Simulation summary

We ran r²SCAN on a (241) slab of Nd4SmTbTa2N8 [C2/m, no. 12] (remark: on (241)) and found that its kinetic barrier to dissociative adsorption of NH3 gas with the r2SCAN meta-GGA is 0.00 eV.